Computed values

With MS0, we obtain for β-acetonitrile (C₂H₃N) [Cmc2₁, orthorhombic] (+1.5% uniaxial strain along [010]) a computed band gap of 7.2 eV.
With HSE06+D3, we obtain for Cl₂O [I4₁/amd, tetragonal] (at 1 GPa) a computed band gap of 3.1 eV.
With r2SCAN+rVV10, we obtain for CoRhSiTi [Cmmm, orthorhombic] a computed band gap of 0.0 eV.
With BLYP, we obtain for LaIrAs [I41md] (-4.5% uniaxial strain along [100]) a computed band gap of 0.0 eV. Measurements on unstrained LaIrAs (I41md) find a band gap of 0 eV (a metal, no gap).